triclinic TiNb₂As in P1, #1, neutral niobium-on-arsenic antisite, 32-atom supercell / r²SCAN / density of electronic states g(E) within roughly 0.4 eV on either side of the Fermi level: 0.793 states/eV per atom
tetragonal Ba₂SrGa in P4/mmm, #123, (110) surface plane, film thickness 14.5 Å / r2SCAN+SOC / specific surface energy: 0.41 J m-2
TiSb3P in Pm / SevenNet-0 (machine-learned potential) / ΘD (elastic): 171.5 K
cubic WZn₆ in Fm-3m, #225, substitutional silver impurity at the zinc site, 1/24 substitution / HSE06 / substitution energy: 1.27 eV
cubic FrSnBr₃ in Pm-3m, #221, neutral vacancy on the francium sublattice, 35-atom host supercell, chemical potentials taken from the elemental phases / r²SCAN / defect formation energy: 3.63 eV
orthorhombic Ti₂Pd₂InSb in Fdd2, #43, neutral native palladium interstitial, 24-atom supercell / HSE06 / theoretical maximum bandgap in the neighbourhood of the Fermi energy: 0.363 eV / theoretical electronic gap between occupied and empty levels: 0.363 eV
triclinic CuTa₂O₆ in P-1, #2, (001) surface plane, film thickness 17.8 Å / r2SCAN+D3(BJ)-ATM (remark: not the ground state) / ionisation energy: 5.35 eV
orthorhombic Cu₂GeS₃ in Cmc2₁, #36 / r²SCAN / average volume per atom: 18.3 Å^3/atom
orthorhombic YB in Cmcm, #63 / r2SCAN+D3(BJ) / density of electronic states g(E) within roughly 0.2 eV on either side of the Fermi level: 0.614 states/eV per atom / average Fermi velocity: 4.511 10⁵ m/s
Ta4SiSe8 in F-43m, (001) surface, 5.2 Å film / HSE06 / theoretical E_gap: 0.00 eV
cubic MnRhTe in F-43m, #216 / r2SCAN+SOC / density of electronic states g(E) within roughly 0.2 eV on either side of the Fermi level: 0.396 states/eV per atom / largest atomic spin magnetic moment: 4.005 μ_B / largest magnitude of the atomic orbital moment μL: 0.022 μ_B
tetragonal Zr₄WZn₃ in P4/mmm, #123, (110) surface plane, film thickness 11.8 Å / r²SCAN / work function Φ: 4.22 eV